Calculated properties

Q: What does r2SCAN-D4/SMD//B3LYP-D4 with no outer waters give for the aqueous-phase ligand exchange [Sn(C6H4O2)(H2O)2] + C6H4O2²⁻ → [Sn(C6H4O2)2]²⁻ + 2 H2O (ligand, in any protonation state: catecholate) (remark: the same calculation in ωB97M-V/SMD missed its lab check; the method's mean absolute error on like measurements is 10.1 log units)?
A: The log10 of the association constant at 25 °C is 20.7.

Q: What does LC-ωPBE-D3(BJ)/SMD//B3LYP-D4 with no outer waters give for the binding of the H3SiO4⁻ anion to [Ce(H3SiO4)(H2O)7]²⁺ yielding [Ce(H3SiO4)2(H2O)6]⁺ + H2O in water (ligand, in any protonation state: silicate) (remark: the same calculation in ωB97M-V/SMD missed its lab check; the method's mean absolute error on like measurements is 10.4 log units)?
A: The log10 of the association constant at 25 °C is 9.5.